CdNi3O7 (R-3, No. 148)
functional: PET-OMAD-S (machine-learned potential)
elastic modulus C44: 8.33 GPa
maximum zone-centre vibrational frequency of the computational cell: 678.2 1/cm
Poisson's ratio (Voigt–Reuss–Hill average): 0.360

V4Au2CN (P-3m1)
functional: PET-OMat-S (machine-learned potential)
elastic modulus C44: 71.19 GPa
Poisson's ratio (Voigt–Reuss–Hill average): 0.304
polycrystalline longitudinal sound velocity: 5.262 km/s
v_t (polycrystal): 2.792 km/s
Debye temperature derived from elastic moduli: 400.1 K

AlFe2Ti3 (P4/mmm, No. 123)
functional: PET-OMat-S (machine-learned potential)
elastic modulus C44: 63.33 GPa
Poisson's ratio (Voigt–Reuss–Hill average): 0.345
polycrystalline longitudinal sound velocity: 6.029 km/s
v_t (polycrystal): 2.931 km/s
Debye temperature derived from elastic moduli: 406.6 K

Al2NbHf3C2 (P3m1, No. 156)
functional: MACE-MPA-0 (machine-learned potential)
elastic modulus C44: 96.59 GPa
Poisson's ratio (Voigt–Reuss–Hill average): 0.242
polycrystalline longitudinal sound velocity: 5.462 km/s
v_t (polycrystal): 3.187 km/s
Debye temperature derived from elastic moduli: 416.2 K